Simulation summary

- low-density a-InGaZnO$_4$ model with ρ = 4.75 g·cm⁻³, Ga atom (bonded to 4 O at 1.82 to 1.88 Å), quenched sample no. 1, free of defects: r²SCAN with semicore states (remark: such values missed their lab check; a learned potential made the glass) ⁷¹Ga quadrupolar coupling constant C_Q -14.8 MHz
- amorphous In-Ga-Zn oxide (In:Ga:Zn = 2:3:1), Ga atom (bonded to 5 O at 1.90 to 2.02 Å), defect-free, quenched sample 2: HSE06 on r²SCAN geometries (remark: such values missed their lab check; a learned potential made the glass) ⁷¹Ga quadrupolar coupling constant C_Q 16.4 MHz
- glassy Ga$_2$O$_3$, Ga atom (bonded to 5 O at 1.86 to 2.15 Å), quenched sample no. 4, free of defects: LAK on r²SCAN geometries (remark: such values missed their lab check; a learned potential made the glass) ⁷¹Ga quadrupolar coupling constant C_Q -11.9 MHz
- amorphous oxide of In and Ga in the atomic ratio 1:1, Ga atom (bonded to 4 O; 2.70 Å from the defect) at interstitial H (charge -1; as H on metal; nearest metals Ga at 1.7 Å, In at 2.0 Å, Ga at 2.7 Å, In at 3.3 Å and In at 3.3 Å): LAK on r²SCAN geometries (remark: such values missed their lab check; a learned potential made the glass; usually not the lowest form at this charge; the sign means little, as η is near 1) ⁷¹Ga quadrupolar coupling constant C_Q 22.3 MHz
- amorphous Ga-Zn oxide (Ga:Zn = 1:1), Ga atom (bonded to 4 O at 1.86 to 1.87 Å), defect-free, quenched sample 2: r²SCAN with semicore states (remark: such values missed their lab check; a learned potential made the glass) ⁷¹Ga quadrupolar coupling constant C_Q -9.1 MHz
- amorphous oxide of Ga and Zn in the atomic ratio 5:1, Ga atom (bonded to 4 O; to 5 O without the defect; 3.69 Å from the defect) at an O vacancy (charge +2; the missing O was bonded to 3 Ga and 1 Zn; nearest metals Ga at 1.9 Å, Zn at 2.4 Å, Ga at 2.4 Å, Ga at 2.5 Å and Ga at 3.2 Å): LAK on r²SCAN geometries (remark: such values missed their lab check; a learned potential made the glass) ⁷¹Ga quadrupolar coupling constant C_Q -15.9 MHz
- amorphous In-Ga-Zn-O (In:Ga:Zn = 2:1:1), Ga atom (bonded to 5 O at 1.86 to 2.11 Å), quenched sample no. 2, free of defects: r²SCAN with semicore states (remark: such values missed their lab check; a learned potential made the glass) ⁷¹Ga quadrupolar coupling constant C_Q -16.8 MHz
- amorphous In-Ga-Zn-O (In:Ga:Zn = 4:2:3), Ga atom (bonded to 5 O at 1.84 to 2.32 Å), quenched sample no. 1, free of defects: LAK on r²SCAN geometries (remark: such values missed their lab check; a learned potential made the glass) ⁷¹Ga quadrupolar coupling constant C_Q -18.3 MHz
- amorphous In-Ga-Zn oxide (In:Ga:Zn = 1:3:2), Ga atom (neighbours O at 1.82, 1.82 and 1.83 Å; H at 1.69 Å; nearest metal Zn at 2.97 Å; 1.69 Å from the defect) at an O vacancy holding one H (charge +1; as H on metal; the missing O was bonded to 2 In, 1 Ga and 1 Zn; nearest metals Ga at 1.7 Å, In at 2.1 Å, In at 2.6 Å, Zn at 2.6 Å and Ga at 3.7 Å): LAK on r²SCAN geometries (remark: such values missed their lab check; a learned potential made the glass) ⁷¹Ga quadrupolar coupling constant C_Q 17.7 MHz, asymmetry parameter η of the electric field gradient tensor 0.28
- amorphous In-Ga-Zn-O (In:Ga:Zn = 2:2:1), Ga atom (bonded to 5 O at 1.88 to 2.02 Å), quenched sample no. 5, free of defects: LAK on r²SCAN geometries (remark: such values missed their lab check; a learned potential made the glass) ⁷¹Ga quadrupolar coupling constant C_Q -10.8 MHz
- amorphous In-Ga-Zn-O (In:Ga:Zn = 1:2:1), Ga atom (bonded to 4 O; 3.61 Å from the defect) at an O vacancy (charge +2; the missing O was bonded to 2 In and 1 Ga; nearest metals Ga at 2.0 Å, In at 2.0 Å, In at 2.9 Å, In at 3.4 Å and Ga at 3.5 Å): DFT-r2SCAN (remark: such values missed their lab check; a learned potential made the glass; includes a lasting rearrangement of the glass) ⁷¹Ga quadrupolar coupling constant C_Q 16.7 MHz, asymmetry parameter η of the electric field gradient tensor 0.48